Simulation summary

According to HISS, PdCo2Sn4 [C2/m] (+1.6% biaxial strain in the (100) plane) has a DOS near EF (about ±0.2 eV) of 0.344 states/eV per atom, a strain-induced change in total energy of 6.296 meV atom⁻¹ and an average in-plane stress (tensile positive) of 3.473 GPa. According to rev-vdW-DF2+SOC, Co5Cr [Cmmm, #65] (remark: doubtful) has a DOS near EF (about ±0.2 eV) of 1.399 states/eV per atom, a highest spin moment of any atom of 1.457 μ_B and a maximum absolute site-resolved orbital moment m_orb of 0.047 μ_B. At the DFT-PBEsol level, SnTi3 [Pm-3m, #221] ((110) plane strained biaxially by +2.4%, remaining dimensions unchanged) shows a DOS near EF (about ±0.2 eV) of 1.510 states/eV per atom, a mean magnitude of the group velocity on the Fermi surface of 1.801 10⁵ m/s, a strain-induced change in total energy of 17.53 meV atom⁻¹ and an average in-plane stress (tensile positive) of 6.318 GPa. At the mBEEF level, Ta3Rh5 [Cmmm] (+2.4% biaxial strain in the (010) plane) shows a DOS near EF (about ±0.2 eV) of 0.783 states/eV per atom. According to DFT (LDA), AuFe4Mo [F-43m, #216] (+2% equibiaxial strain in (001)) (remark: doubtful) has a DOS near EF (about ±0.2 eV) of 0.981 states/eV per atom, a spin polarisation near the Fermi level of -25.20 % and a highest spin moment of any atom of 1.589 μ_B. According to OFR2, Ta3Hf3Si4 [Amm2, #38] has a DOS near EF (about ±0.2 eV) of 0.297 states/eV per atom. According to DFT-r2SCAN, Ga2Cu3Ag3 [Pmmm, #47] has a DOS near EF (about ±0.2 eV) of 0.291 states/eV per atom. According to WC, Nb2VW [P4/mmm] has a DOS near EF (about ±0.2 eV) of 1.209 states/eV per atom and a mean magnitude of the group velocity on the Fermi surface of 4.751 10⁵ m/s. According to DFT-PBEsol, InNbF3 [Pm-3m, #221] has a DOS near EF (about ±0.2 eV) of 1.222 states/eV per atom. At the DFT-PBEsol level, Nb2CaKO6 [Cmmm, #65] shows a DOS near EF (about ±0.2 eV) of 0.175 states/eV per atom. According to DFT-PBEsol, Ni2Cu2LiLa [P-3m1, #164] has a DOS near EF (about ±0.2 eV) of 0.513 states/eV per atom. According to DFT-r2SCAN, CrCo3 [P63/mmc] has a DOS near EF (about ±0.2 eV) of 1.176 states/eV per atom. At the PBEsol+SOC level, Cu3Ir2Ni [Pmmm, #47] shows a DOS near EF (about ±0.2 eV) of 0.938 states/eV per atom. According to DFT-r2SCAN, Co6WTa [Pmm2, #25] (-2% equibiaxial strain in (001)) has a DOS near EF (about ±0.2 eV) of 0.686 states/eV per atom, a spin polarisation near the Fermi level of -31.21 % and a highest spin moment of any atom of 0.966 μ_B. According to DFT (LDA), AlB2-type yttrium disilicide (+2% strain applied along the [0001] axis) has a DOS near EF (about ±0.2 eV) of 0.574 states/eV per atom and a mean magnitude of the group velocity on the Fermi surface of 7.071 10⁵ m/s. At the WC level, CuLaO3 [Pm-3m, #221] shows a DOS near EF (about ±0.2 eV) of 0.227 states/eV per atom. According to AM05, Ag2W2NbTa3 [Pmm2, #25] (at p = 3 GPa) has a DOS near EF (about ±0.2 eV) of 0.829 states/eV per atom. At the DFT-PBEsol level, Mo3V5 [P4/mmm, #123] (+2.4% strain applied along the [001] axis) shows a DOS near EF (about ±0.2 eV) of 1.023 states/eV per atom, a strain-induced change in total energy of 5.887 meV atom⁻¹ and a σ (uniaxial, tension positive) of 5.802 GPa. At the DFT-HSE06 level, CoFePd2 [Imm2, #44] shows a DOS near EF (about ±0.2 eV) of 0.449 states/eV per atom, a spin polarisation near the Fermi level of -51.94 % and a highest spin moment of any atom of 3.486 μ_B. According to HSEsol, Pt3Si [C2/m] (+1.5% biaxial strain in the (001) plane) has a DOS near EF (about ±0.2 eV) of 0.145 states/eV per atom. According to OFR2, AuNi2Ti2 [P4/mbm, #127] has a DOS near EF (about ±0.2 eV) of 0.619 states/eV per atom. At the SG4 level, Sc3Sb2Se [Immm, #71] shows a DOS near EF (about ±0.2 eV) of 0.369 states/eV per atom. At the TPSS level, hexagonal zirconium monoxide (+1.5% equibiaxial strain in (0001)) shows a DOS near EF (about ±0.2 eV) of 0.062 states/eV per atom. At the DFT-r2SCAN level, orthorhombic nickel monosilicide [Pnma, #62] shows a DOS near EF (about ±0.2 eV) of 0.264 states/eV per atom.